Calculated properties

Ti3Cu3O (Fd-3m), Se substituting for O, 1 in 4 by vdW-DF-cx (remark: doubtful: it includes the strain energy of another functional's geometry) -> substitution energy 5.8 eV
BiO2 (Pnna), As substituting for Bi (site 1 of 2), 1 in 16 by r²SCAN -> substitution energy 0.7 eV
HfCoIn5 (P4/mmm), In-site Al (Al_In) (12-fold site), 1 in 20 by rMS-RPBEl (remark: doubtful: it includes the strain energy of another functional's geometry) -> substitution energy -0.1 eV
V2Ru3Fe3 (R3m), Ti substituting for V (14-fold site), 1 in 8 by PBEsol -> substitution energy -0.6 eV